Within rVV10, WMo$_{2}$VSe$_{8}$ in P$\bar{6}$m2 (+0.5% equibiaxial strain in (0001)) is found to have a N(E) within ~0.4 eV of E$_{F}$ of 0.174 states/eV per atom, a spin polarisation of the electronic states near the Fermi level of -24.19 % and a max. atomic spin moment m$_{s}$ of 0.820 μ_B. Within DFT (PBEsol), Ru$_{2}$Co$_{2}$PdNi$_{3}$ in Pmm2 (constrained to the Fe$_{2}$Co$_{2}$PdNi$_{3}$ lattice) is found to have a ⟨d$_{NN}$⟩ of 2.478 Å and an average of the 12 shortest interatomic distances from the Ru site of 2.511 Å. Within DFT (PBEsol), a freestanding sheet of GeBi$_{2}$Te$_{4}$ (-1% uniaxial strain along the shortest lattice vector) (remark: doubtful) is found to have an electron affinity χ of 4.32 eV. Within DFT (PBEsol), MnFePd$_{3}$Ni$_{3}$ in P$\bar{4}$m2 is found to have a net magnetization of 1.19 Bohr magnetons per atom. LaRhGe$_{3}$ in I4mm (+1.5% equibiaxial strain in (110)) was studied in r2SCAN meta-GGA, where its lattice strain perpendicular to the (110) planes equals -1.185 %. Within DFT-LDA, ZrSiO$_{4}$ in F$\bar{4}$3m is found to have a computed bandgap of 4.84 eV. Measurements on ZrSiO4 (phase not stated) find a band gap of 6.5 eV (approximate). wurtzite InN in P63mc (-3% biaxial strain in the (10-10) plane) was studied in DFT-LDA, where its strain energy equals 19.87 meV/atom and its mean in-plane stress (negative in compression) equals -7.061 GPa. HfPdSe$_{4}$ in P2/m (+3% equibiaxial strain in (100)) was studied in rev-vdW-DF2, where its longest Pd bond length in the first coordination shell equals 2.624 Å and its lattice strain perpendicular to the (100) planes equals -3.457 %.